Crystal	Case	Method	Remark	Adsorption energy of the pre-reaction complex (negative if exothermic) [eV]	Reaction energy from separated reactants to separated products [eV]	ΔE (separated reactants → adsorbed products) [eV]	E<sub>des</sub> of the gaseous product [eV]
Si(111), with one H on each top Si atom	etch step (*Si)SiI3 + HCl(g) → *SiH + SiI3Cl(g) (HCl breaking the last Si-Si back bond), 1.15 nm² cell	HSE06-D3(BJ)//r2SCAN+rVV10 with a ωB97M-V cluster correction	not checked against measurements	-0.23	-0.19	-0.72	0.53